* Cl–Si(100)(2×1) with one Si–Cl bond per dimer atom, N atom (bonded to H and 2 C) of intact adsorbed imidazole, at a coverage of 0.85/nm²: r2SCAN+rVV10 (remark: a bond of the surface opens) bond length N-H 1.01 Å, shortest bond length N-C 1.33 Å, longest bond length N-C 1.38 Å, height above the adsorbate-free surface's top heavy atom 1.4 Å
* Mo(111) with adsorbed SiH2F2: r2SCAN+rVV10//rev-vdW-DF2 (remark: the same calculation in rev-vdW-DF2 missed its lab check; some starts fell apart, so it may be short-lived) adsorption energy (negative if bound) -1.73 eV, formation energy (against HF(g), SiH4(g) and H2(g)) -4.34 eV
* gaseous GaF(OH)⁻, singlet, anion of: fluoro(hydroxo)gallium: ωB97X-D3(BJ) harmonic wavenumber (mode 1 of 6 in ascending order) 207 cm-1, harmonic wavenumber (mode 2 of 6 in ascending order) 444 cm-1, harmonic wavenumber (mode 3 of 6 in ascending order) 445 cm-1, harmonic wavenumber (mode 4 of 6 in ascending order) 528 cm-1, harmonic wavenumber (mode 5 of 6 in ascending order) 770 cm-1, harmonic wavenumber (mode 6 of 6 in ascending order) 3841 cm-1
* 2H-WS2 (P63/mmc), Cu on W's site: G₀W₀@r2SCAN + r2SCAN+rVV10 relaxation energies (remark: less sure for a partly filled d or f shell; a lower state may be missing; not converged with the cell's size; not checked against measurements) transition level above valence band (-1/-2) 1.16 eV
* SiO2(101) (α-cristobalite) with 4.9 F nm⁻², reaction Si* + F* + HBr(g) → SiBr* + HF(g) at a top Si atom (originally bonded to 3 O and 1 F), 1.63 nm² slab cell: RPBE//r2SCAN+rVV10 (remark: not checked against measurements) reaction energy of the ligand's uptake 0.60 eV
* 4H-SiC (P63mc), Pt on Si's site, on the 2b site with 4 C neighbours at a mean 1.89 Å: r2SCAN with HSE06 band edges zero phonon line (electron capture at charge +1) 1.80 eV, relaxation energy (electron capture at charge +1) 0.30 eV, mean phonon energy (electron capture at charge +1) 83 meV, lower bound on the Huang Rhys factor (electron capture at charge +1) 3.6, classical barrier to nonradiative capture (electron capture at charge +1) 1.90 eV, emission width at 300 K (electron capture at charge +1) 0.38 eV
* the first intermediate in the aqueous oxidation of the Ge-Si bond of Ge(OH)3-SiH3 (a cluster model of SiGe) by peracetic acid, 3 further explicit waters, etchant at 1 mol/L, multistep oxidation; at this point: with the bond whole: B3LYP-D4/C-PCM Ge-Si distance (bond to the leaving group) 2.429 Å
* gaseous B(hmds)3, hmds: bis(trimethylsilyl)amido: PBE0-D3(BJ) dipole moment 0.00 D, HOMO energy -6.95 eV, calculated HOMO-LUMO gap 6.64 eV, zero-point energy 1835.4 kJ/mol, standard entropy at 298 K 1031 J/(mol K), harmonic wavenumber of the strongest infrared band 1184 cm-1